First-principles data

At the DFT-PBE level, TiFeH6 (R-3) shows a volume of 6 Å³/atom.

At the DFT-r2SCAN level, rhombohedral Ca<sub>2</sub>EuSbO<sub>6</sub> (R3) shows a largest atomic moment of 5.95 μB, a magnetisation of 0.51 T and a lead of parallel spins over the best other order of 1 meV per magnetic atom.

At the HSEsol level, cristobalite-like germanium diselenide (I-42d) shows a volume of 27 Å³/atom.

At the r²SCAN+U+rVV10 fit to orders level, perovskite YTiO<sub>3</sub> (transition: Curie) shows a mean-field Curie temperature by the fit to orders of 77 K, a Curie-Weiss temperature by the fit to orders of 77 K, a magnon bandwidth by the fit to orders of 76 meV and a spin-wave stiffness by the fit to orders of 99 meV Å². Experimentally, it has a Curie-Weiss temperature of 33 K (magnetic susceptibility).